First-principles data

## antipolar orthorhombic (Pbca) ZrO2 with La on 6.25% of the cation sites and compensating vacancies on 1.56% of the O sites, clamped to the polar phase's (111) plane at -1% biaxial strain, in its own lowest orientation, one quasi-random Zr30La2O63 cell
PBEsol results
remark: not checked against measurements
shortest edge of the pseudocubic cell: 5.034 Å
middle edge of the pseudocubic cell: 5.093 Å
longest edge of the pseudocubic cell: 5.257 Å

## amorphous Ga-Zn oxide (Ga:Zn = 1:1), O atom (bonded to 2 Ga and 2 Zn; to 2 Ga and 1 Zn without the defect; 3.75 Å from the defect) at interstitial H (charge -1; as H on metal; nearest metals Ga at 1.5 Å, Zn at 2.1 Å, Ga at 2.7 Å, Zn at 2.9 Å and Ga at 3.1 Å)
HSE06 on r2SCAN geometries results
remark: such values missed their lab check; a learned potential made the glass; usually not the lowest form at this charge; includes a lasting rearrangement of the glass
quadrupole coupling C_Q of ¹⁷O: 3.18 MHz

## CH3OH(ads) → CH2OH(ads) + H(ads) on Ru(0001) at a CH3 precoverage of 5.9 nm⁻², 1.02 nm² surface supercell
harmonic transition-state theory on RPBE//rev-vdW-DF2 results
log10 of the backward rate constant in s⁻¹ (300 °C, per site at unit coverages): 4.9

## dissociation of adsorbed AlCl3 into adsorbed AlCl2 and adsorbed Cl on the Al-terminated (100) surface of RuAl precovered with 5.6 Cl per nm², 1.07 nm² surface supercell
harmonic transition-state theory on optB88-vdW//rev-vdW-DF2 results
remark: the same calculation in rev-vdW-DF2 missed its lab check on clean surfaces' barriers; the saddle has no imaginary mode on a rigid slab; the search may have missed a lower arrangement of the layer; any barrier to entering the layer is left out; may be too fast, as any rise to the separated fragments isn't counted
log10 of the reaction probability per collision from the gas (300 °C, if the layer doesn't block it): 0.0